formula & symmetry & system & theory & substitution energy [eV] \\
\hline
β-FeB$_{4}$O$_{7}$ & - & Cu$_{\mathrm{Fe}}$ defect, 1 out of 4 & DFT-PBEsol & 0.0 \\
Y$_{3}$Au$_{2}$Al$_{3}$ & P31m, no. 157 & Cd$_{\mathrm{Au}}$ defect, 1 out of 6 & MACE-MPA-0 (machine-learned potential) & 1.3 \\